Pd-Ni-Au compound Pd₂NiAu [R3̄m]
functional: HISS
remark: doubtful: the cells may be in different spin or electronic states, so their differences needn't come from the stated change
density of states within about 0.2 eV of the Fermi energy: 0.245 states/eV per atom
spin polarisation near the Fermi level: -15.96 %
maximum local spin moment: 1.462 Bohr magnetons

Mg-Sc-Pd compound Mg₂ScPd₂ [P3̄m1]
functional: HISS
density of states within about 0.2 eV of the Fermi energy: 0.430 states/eV per atom

Co2Ni [I41/amd], (101) surface, 10.3 Å film
functional: EV93
density of states within about 0.2 eV of the Fermi energy: 1.070 states/eV per atom
spin polarisation near the Fermi level: -78.33 %
maximum local spin moment: 1.950 Bohr magnetons

Nb-Cr compound Nb₅Cr [Cmmm], (010) facet, 20.0 Å slab
functional: r²SCAN
density of states within about 0.2 eV of the Fermi energy: 1.176 states/eV per atom

Ca-Pt-Ga compound CaPtGa₂ [Cmcm]
functional: rMS-RPBEl
density of states within about 0.2 eV of the Fermi energy: 0.403 states/eV per atom

ZrPt₂Se₄Te₂ [Cm], 2D slab, 2L
functional: r2SCAN+D3(BJ)
density of states within about 0.2 eV of the Fermi energy: 0.141 states/eV per atom

TiNi2 [P63/mmc], (10-10) surface, 12.2 Å film
functional: r²SCAN
density of states within about 0.2 eV of the Fermi energy: 1.264 states/eV per atom

In2GeSTe2 [I4mm]
functional: MS0
density of states within about 0.2 eV of the Fermi energy: 0.455 states/eV per atom

Mg-Ti compound MgTi [P4/nmm], (101) facet, 8.2 Å slab
functional: DFT-LDA
density of states within about 0.2 eV of the Fermi energy: 0.992 states/eV per atom

Y-Au compound YAu₂ [I4/mmm], (001) facet, 4.5 Å slab
functional: HSE
density of states within about 0.2 eV of the Fermi energy: 0.556 states/eV per atom

OsAl, (110) film, about 11 Å thick, with Ru for the outermost Os
functional: PBEsol+SOC
density of states within about 0.2 eV of the Fermi energy: 0.852 states/eV per atom

Y-Rh-Zn compound Y₂Rh₂Zn [C2/c], (100) facet, 4.8 Å slab
functional: GGA-PBEsol
density of states within about 0.2 eV of the Fermi energy: 0.671 states/eV per atom

cobalt titanium germanide CoTi₂Ge₂ [P4/mbm], (100) facet, 9.1 Å slab
functional: SOGGA
density of states within about 0.2 eV of the Fermi energy: 0.596 states/eV per atom

Ti-Ta-Mo-Rh compound TiTaMoRh [F4̄3m], (110) facet, 6.6 Å slab
functional: MGGAC
density of states within about 0.2 eV of the Fermi energy: 0.766 states/eV per atom

Ti₆C₂N(100) surface [P4₂/mnm], 5.0 Å slab
functional: DFT-LDA
density of states within about 0.2 eV of the Fermi energy: 1.271 states/eV per atom

calcium zinc germanide Ca₃Zn₂Ge₄ [C2/m], (010) facet, 6.3 Å slab
functional: HISS
density of states within about 0.2 eV of the Fermi energy: 0.386 states/eV per atom